{"formula": "PdRhTi4", "sg": "P4/mmm, #123", "xc": "r2SCAN meta-GGA", "NN Ti–Rh separation [Å]": 2.68, "NN Ti–Pd separation [Å]": 2.73}
{"formula": "InLuO3", "sg": "P6_3cm, #185", "xc": "r2SCAN meta-GGA", "n(In 5p) per atom summed over filled states": 0.7, "DOS-weighted average of E − E_VBM over occupied In 5p states [eV]": -3.19, "n(O 2p) per atom summed over filled states": 4.9, "DOS-weighted average of E − E_VBM over occupied O 2p states [eV]": -2.03}
{"formula": "CoNSr", "sg": "Pnma, #62", "xc": "r2SCAN meta-GGA", "electric field gradient Vzz at Sr [×10²¹ V/m²]": -5.32, "EFG asymmetry (Sr)": 0.30, "Sr quadrupolar coupling constant CQ (absolute value) [MHz]": 39.2, "highest nuclear quadrupole resonance frequency of strontium [MHz]": 6.49, "electric field gradient Vzz at Co [×10²¹ V/m²]": -5.28, "EFG asymmetry (Co)": 0.07}
{"formula": "La2NSbSr", "sg": "P4/mmm, #123", "xc": "r2SCAN+rVV10", "CIE L*": 46, "CIELAB a* (+ red, − green)": 17, "CIELAB b*": -25, "CIELAB chroma C*": 30}